Computed values

[GGA-PBEsol] HfSn3O8 (R-3m): mh* (harmonic average over directions) = 1.703 m_0
[GGA-PBEsol] NaAlTe2 (I4/mcm), -1.5% biaxial strain in the (001) plane (remark: doubtful): mh* (harmonic average over directions) = 0.457 m_0
[DFT-LDA] CsPbSnBr5 (Fmmm): mh* (harmonic average over directions) = 1.216 m_0, isotropic shear modulus μ (Hill approximation) = 12.56 GPa, polycrystalline Young's modulus (Hill) = 31.60 GPa, VRH Poisson's ratio = 0.258, polycrystalline longitudinal sound velocity = 2.587 km s⁻¹
[r²SCAN] Hf3Ge3N8 (P-6): mh* (harmonic average over directions) = 1.370 m_0
[GFN1-xTB (tight binding)] GeSi2N4 (P21/m), -1% biaxial strain in the (010) plane: mh* (harmonic average over directions) = 2.027 m_0, total energy per atom referenced to zero strain = 2.646 meV atom⁻¹, ⟨σ∥⟩ (tension positive) = -3.626 GPa
[r²SCAN] Sr2TiGeO6 (Fm-3m) (remark: doubtful): mh* (harmonic average over directions) = 1.096 m_0
[GGA-PBEsol] PbZrO3 (P4mm), +1.2% biaxial strain in the (100) plane (remark: doubtful): mh* (harmonic average over directions) = 0.551 m_0
[GGA-PBEsol] LuYAl2O6 (P4/mmm), at 1.5 GPa: mh* (harmonic average over directions) = 0.726 m_0